* MoPO4 (space group Cmcm), temperature: 300: r²SCAN+U four-phonon contribution to the total scattering rate of heat-carrying phonons at 300 K (BTE, r2SCAN+U) 5.1 %, thermal-conductivity-weighted median phonon mean free path Λ_50 at 300 K (Boltzmann transport, r2SCAN with Hubbard U) 110.4 nm
* FeNiF4 (space group Cmmm), temperature: 300: r²SCAN+U four-phonon contribution to the total scattering rate of heat-carrying phonons at 300 K (BTE, r2SCAN+U) 13.0 %, thermal-conductivity-weighted median phonon mean free path Λ_50 at 300 K (Boltzmann transport, r2SCAN with Hubbard U) 15.3 nm
* VMg4O5 (space group R-3m), temperature: 300: r²SCAN+U four-phonon contribution to the total scattering rate of heat-carrying phonons at 300 K (BTE, r2SCAN+U) 7.7 %, thermal-conductivity-weighted median phonon mean free path Λ_50 at 300 K (Boltzmann transport, r2SCAN with Hubbard U) 23.8 nm
* CuMoO4 (space group P21/c), temperature: 300: r²SCAN+U four-phonon contribution to the total scattering rate of heat-carrying phonons at 300 K (BTE, r2SCAN+U) 32.3 %, thermal-conductivity-weighted median phonon mean free path Λ_50 at 300 K (Boltzmann transport, r2SCAN with Hubbard U) 4.7 nm
* Ta3TiCu2O11 (space group Cc), temperature: 300: r²SCAN+U four-phonon contribution to the total scattering rate of heat-carrying phonons at 300 K (BTE, r2SCAN+U) 10.0 %, thermal-conductivity-weighted median phonon mean free path Λ_50 at 300 K (Boltzmann transport, r2SCAN with Hubbard U) 12.0 nm
* V2B3N2F7 (space group P-6c2), temperature: 300: r²SCAN+U+rVV10 four-phonon contribution to the total scattering rate of heat-carrying phonons at 300 K (BTE, r2SCAN+U) 25.5 %
* VTaTiO6 (space group P42nm), temperature: 300: r²SCAN+U four-phonon contribution to the total scattering rate of heat-carrying phonons at 300 K (BTE, r2SCAN+U) 13.7 %, thermal-conductivity-weighted median phonon mean free path Λ_50 at 300 K (Boltzmann transport, r2SCAN with Hubbard U) 21.8 nm
* FeMn2KO6 (space group P-31m), temperature: 300: r²SCAN+U four-phonon contribution to the total scattering rate of heat-carrying phonons at 300 K (BTE, r2SCAN+U) 16.4 %, thermal-conductivity-weighted median phonon mean free path Λ_50 at 300 K (Boltzmann transport, r2SCAN with Hubbard U) 11.8 nm
* inverse spinel Al2NiO4 (space group Imma), temperature: 300: r²SCAN+U four-phonon contribution to the total scattering rate of heat-carrying phonons at 300 K (BTE, r2SCAN+U) 2.0 %, thermal-conductivity-weighted median phonon mean free path Λ_50 at 300 K (Boltzmann transport, r2SCAN with Hubbard U) 131.4 nm
* MgCoMo4O8 (space group F-43m), temperature: 300: r²SCAN+U four-phonon contribution to the total scattering rate of heat-carrying phonons at 300 K (BTE, r2SCAN+U) 26.0 %, thermal-conductivity-weighted median phonon mean free path Λ_50 at 300 K (Boltzmann transport, r2SCAN with Hubbard U) 119.6 nm
* NaFe2Rh3O8 (space group P4332), temperature: 300, grain: 50: r²SCAN+U four-phonon contribution to the total scattering rate of heat-carrying phonons at 300 K (BTE, r2SCAN+U) 2.9 %, thermal-conductivity-weighted median phonon mean free path Λ_50 at 300 K (Boltzmann transport, r2SCAN with Hubbard U) 269.2 nm, κ_L/κ_L,bulk for 50 nm grains at 300 K (r2SCAN+U) 24 %
* Ni5O7 (space group C2/m), temperature: 300: r²SCAN+U four-phonon contribution to the total scattering rate of heat-carrying phonons at 300 K (BTE, r2SCAN+U) 3.1 %, thermal-conductivity-weighted median phonon mean free path Λ_50 at 300 K (Boltzmann transport, r2SCAN with Hubbard U) 43.5 nm
* W3La2O12 (space group C2/c), temperature: 300: r²SCAN+U four-phonon contribution to the total scattering rate of heat-carrying phonons at 300 K (BTE, r2SCAN+U) 10.5 %, thermal-conductivity-weighted median phonon mean free path Λ_50 at 300 K (Boltzmann transport, r2SCAN with Hubbard U) 16.5 nm
* AlMnCdF7 (space group P21/m), temperature: 300: r²SCAN+U four-phonon contribution to the total scattering rate of heat-carrying phonons at 300 K (BTE, r2SCAN+U) 17.6 %, thermal-conductivity-weighted median phonon mean free path Λ_50 at 300 K (Boltzmann transport, r2SCAN with Hubbard U) 5.1 nm
* V3ZrO8 (space group Pc), temperature: 300: r²SCAN+U four-phonon contribution to the total scattering rate of heat-carrying phonons at 300 K (BTE, r2SCAN+U) 4.2 %, thermal-conductivity-weighted median phonon mean free path Λ_50 at 300 K (Boltzmann transport, r2SCAN with Hubbard U) 28.7 nm
* Pd3CuO4 (space group Pmna), temperature: 300: r²SCAN+U four-phonon contribution to the total scattering rate of heat-carrying phonons at 300 K (BTE, r2SCAN+U) 8.7 %, thermal-conductivity-weighted median phonon mean free path Λ_50 at 300 K (Boltzmann transport, r2SCAN with Hubbard U) 173.1 nm, enhancement of lattice thermal conductivity by isotopic purification at 300 K (r2SCAN+U) 9.1 %
* MnMg3O4 (space group Pm-3m), temperature: 300, grain: 20: r²SCAN+U four-phonon contribution to the total scattering rate of heat-carrying phonons at 300 K (BTE, r2SCAN+U) 8.1 %, thermal-conductivity-weighted median phonon mean free path Λ_50 at 300 K (Boltzmann transport, r2SCAN with Hubbard U) 102.8 nm
* TaTiGdO6 (space group Pna21), temperature: 300: r²SCAN+U four-phonon contribution to the total scattering rate of heat-carrying phonons at 300 K (BTE, r2SCAN+U) 4.1 %, thermal-conductivity-weighted median phonon mean free path Λ_50 at 300 K (Boltzmann transport, r2SCAN with Hubbard U) 44.5 nm
* VMg3O4 (space group Pm-3m), temperature: 300: r²SCAN+U four-phonon contribution to the total scattering rate of heat-carrying phonons at 300 K (BTE, r2SCAN+U) 8.4 %, thermal-conductivity-weighted median phonon mean free path Λ_50 at 300 K (Boltzmann transport, r2SCAN with Hubbard U) 83.0 nm
* gamma-Ni2SiO4, temperature: 300, grain: 20: r²SCAN+U four-phonon contribution to the total scattering rate of heat-carrying phonons at 300 K (BTE, r2SCAN+U) 2.8 %, thermal-conductivity-weighted median phonon mean free path Λ_50 at 300 K (Boltzmann transport, r2SCAN with Hubbard U) 122.2 nm
* Co2Mn5O8 (space group P21), temperature: 300: r²SCAN+U four-phonon contribution to the total scattering rate of heat-carrying phonons at 300 K (BTE, r2SCAN+U) 12.1 %, thermal-conductivity-weighted median phonon mean free path Λ_50 at 300 K (Boltzmann transport, r2SCAN with Hubbard U) 15.8 nm
* PdNiO2 (space group I4122), temperature: 300: r²SCAN+U four-phonon contribution to the total scattering rate of heat-carrying phonons at 300 K (BTE, r2SCAN+U) 23.7 %, thermal-conductivity-weighted median phonon mean free path Λ_50 at 300 K (Boltzmann transport, r2SCAN with Hubbard U) 96.0 nm
* Al8Mn3ZnO16 (space group P-4m2), temperature: 300: r²SCAN+U four-phonon contribution to the total scattering rate of heat-carrying phonons at 300 K (BTE, r2SCAN+U) 2.4 %, thermal-conductivity-weighted median phonon mean free path Λ_50 at 300 K (Boltzmann transport, r2SCAN with Hubbard U) 67.9 nm
* Ti5V2O13 (space group P-1), temperature: 300: r²SCAN+U four-phonon contribution to the total scattering rate of heat-carrying phonons at 300 K (BTE, r2SCAN+U) 6.9 %, thermal-conductivity-weighted median phonon mean free path Λ_50 at 300 K (Boltzmann transport, r2SCAN with Hubbard U) 35.8 nm